Calculated properties

When the elementary step cyclo[C(CH₂CH₃)CCHCHCH]* + O* -> cyclo[C(CHCH₃)CCHCHCH]* + OH* on the Ru(101̄5) surface is calculated with rev-vdW-DF2, the r(C···H) of the scissile bond in the transition structure is 1.56 angstrom, the length of the forming H-O bond in the transition state is 1.38 angstrom, the transition-state imaginary-mode wavenumber with immobile slab atoms, sign dropped is 1522 cm^-1, the net adsorbate charge at the transition state from Bader analysis is -1.46 e and the ΔE_ZPE‡ for the forward reaction is -0.16 eV. When the reaction Rh(EtCp)(chd)* → Rh(cyclo[CH2CHCHCHCHCH])(EtCp)* + H* on Rh(111) (chd: 1,3-cyclohexadiene) is calculated with rev-vdW-DF2, the r(C···H) of the scissile bond in the transition structure is 1.48 angstrom, the transition-state imaginary-mode wavenumber with immobile slab atoms, sign dropped is 828 cm^-1, the net adsorbate charge at the transition state from Bader analysis is 0.16 e and the ΔE_ZPE‡ for the forward reaction is -0.13 eV. When the CH₃CH + O → CH₂CH + OH reaction with all species adsorbed on Cu(111) is calculated with rev-vdW-DF2, the r(C···H) of the scissile bond in the transition structure is 1.29 angstrom, the length of the forming H-O bond in the transition state is 1.38 angstrom, the transition-state imaginary-mode wavenumber with immobile slab atoms, sign dropped is 1214 cm^-1, the net adsorbate charge at the transition state from Bader analysis is -1.05 e and the ΔE_ZPE‡ for the forward reaction is -0.12 eV. We ran rev-vdW-DF2 on the reaction Sc(CH3CH(CH2)CH3)Cp2* → Sc(CH3C(CH2)CH3)Cp2* + H* on Al/Sc-terminated Al3Sc(111) and found that its r(C···H) of the scissile bond in the transition structure is 1.70 angstrom, its transition-state imaginary-mode wavenumber with immobile slab atoms, sign dropped is 558 cm^-1, its net adsorbate charge at the transition state from Bader analysis is -0.41 e and its ΔE_ZPE‡ for the forward reaction is -0.17 eV.